DFT results

DFT (LDA) run on LaBiO2Te (I4mm, No. 107) finished: lowest optical phonon at the zone centre (negative if imaginary) = 61.87 cm⁻¹
DFT-PBEsol run on Ni3In2Te2 (R-3m, No. 166) finished: formation energy = -0.16 eV per atom
DFT (LDA) run on Ag2CdPbO4 (I-42m, No. 121) finished: formation energy = -0.67 eV per atom
DFT (r2SCAN) run on MgZnO2 (I41/amd), -1.6% uniaxial strain along [001] finished: volume = 9.5 Å³ per atom
DFT (r2SCAN) run on TiZnBi (I4/mmm), +5.4% shear strain between [110] and [001] finished: mean distance to the nearest neighbour = 2.828 Å, shortest distance from Ti to its first shell of neighbours = 2.759 Å, longest distance from Ti to its first shell of neighbours = 3.027 Å
PET-OMAD-S (machine-learned potential) run on SrPtBi2 (Cmmm, No. 65) finished: bulk modulus = 47 GPa
DFT-PBEsol run on In2AlP2As (P-3m1, No. 164) finished: density of states within about 0.2 eV of the Fermi level = 0.436 states/eV per atom, shear modulus (Hill average) = 36.70 GPa, Young's modulus (Hill average) = 96.44 GPa, elastic constant C11 = 134.6 GPa, elastic constant C12 = 58.09 GPa, elastic constant C13 = 66.98 GPa
HISS run on orthorhombic SnS (Pnma, No. 62), (001) in-plane biaxial strain of -3% finished: calculated band gap = 1.38 eV [experiment: unstrained SnS (orthorhombic, Pnma): band gap 1.08 eV (single crystal, 300 K, indirect, optical absorption)]
DFT (r2SCAN) run on Pt5Cd (C2/m) finished: density of states within about 0.2 eV of the Fermi level = 1.004 states/eV per atom
hybrid DFT (HSE06) run on NbRuPdCu (Pmmm, No. 47) finished: transverse speed of sound in a polycrystal = 3.050 km/s, elastic Debye temperature = 419.5 K
PBEsol+SOC run on La2AsN (P4/mmm) finished: density of states within about 0.2 eV of the Fermi level = 0.143 states/eV per atom
DFT (r2SCAN) run on BeHgZnS3 (Imm2, No. 44), (100) in-plane biaxial strain of -1.5% finished: volume = 19.2 Å³ per atom
DFT (LDA) run on YVO4 (I41/amd) (remark: doubtful: it includes the strain energy of another functional's geometry) finished: formation energy = -3.37 eV per atom
DFT-PBEsol run on Ta2NbRu6Pt3 (C2/m, No. 12) finished: density of states within about 0.4 eV of the Fermi level = 0.729 states/eV per atom
hybrid DFT (HSE06) run on KLiZrF6 (P312, No. 149) finished: calculated smallest direct gap = 9.502 eV, shear modulus (Hill average) = 12.19 GPa, Young's modulus (Hill average) = 31.51 GPa, elastic constant C11 = 49.67 GPa, elastic constant C12 = 22.30 GPa, elastic constant C13 = 14.84 GPa
DFT-PBEsol run on In2Al2As3Bi (Pmm2, No. 25) finished: lowest optical phonon at the zone centre (negative if imaginary) = 27.60 cm⁻¹, mean lattice thermal conductivity at 300 K = 6.501 W/(m K), mean lattice thermal conductivity at 300 K with a single isotope of each element = 6.506 W/(m K)